transition-state theory on r²SCAN+rVV10 run on amorphous SiO2 with 4.1 OH per nm², reaction O-H* + Hf(MeCp)2Me(OMe) → O-Hf(MeCp)2Me* + MeOH (Hf(MeCp)2Me(OMe) = methoxo(methyl)bis(methylcyclopentadienyl)hafnium) at a full inhibitor layer of acetic acid (bound by AcOH + OH* → C2H3O2* + H2O; 3.4 per nm²), 1.45 nm² cell, gas at 10 Pa (remark: not checked against measurements; a spectator ligand has slipped on or left its metal; from a constrained structure, not a true saddle; one patch of a glass that a learned potential made; the slab has a lower form; with estimated vibrations) finished: log10 of the site-normalised net rate (s⁻¹) at 150 °C, parallel reactions not considered = -19.8, log10 of the site-normalised net rate (s⁻¹) at 250 °C, parallel reactions not considered = -16.9, log10 of the site-normalised net rate (s⁻¹) at 350 °C, parallel reactions not considered = -15.0